crystal & symmetry & system & experimental value & method & remark & work function [eV] \\
\hline
Nb$_{2}$C (niobium subcarbide) & P$\bar{3}$m1 & (11$\bar{2}$0) face, 7.8-Å-thick slab & - & GGA-PBEsol & - & 3.51 \\
TaNb$_{2}$C$_{3}$(001) & I4/mmm & 20.0-Å-thick slab & - & r²SCAN & - & 3.52 \\
HfCoNiSi$_{2}$(100) & I$\bar{4}$m2 & 3.7-Å-thick slab & - & GGA-PBE & - & 4.17 \\
PdSeS & P21/c & (001) surface, 8.5 Å film & - & PW91 & - & 4.92 \\
ZrSi2-type hafnium digermanide(001) & - & 7.4-Å-thick slab & - & GGA-PBE & - & 4.01 \\
CaF2-type cobalt disilicide(111) & - & 6.2-Å-thick slab & CoSi2 (Fm-3m): work function = 4.55 eV (polycrystal) & rVV10 & - & 5.23 \\
MnFeNi$_{2}$(100) & I$\bar{4}$m2 & 5.3-Å-thick slab & - & r²SCAN & - & 4.40 \\
MgPb(110) & P4/mmm & 10.4-Å-thick slab & - & GGA-PBE & - & 3.86 \\
B2 NiMn & Pm-3m & (110) surface, 10.3 Å film & - & r²SCAN & - & 4.55 \\
TiVMnFe(110) & P4mm & 8.1-Å-thick slab & - & AM05 & doubtful & 4.16 \\
Ru2Ni2Cu & C2/m & (001) surface, 5.4 Å film & - & GGA-PBE & - & 5.01 \\
MgSb$_{2}$(010) & P2$_{1}$/m & 6.1-Å-thick slab & - & GGA-PBEsol & - & 4.06 \\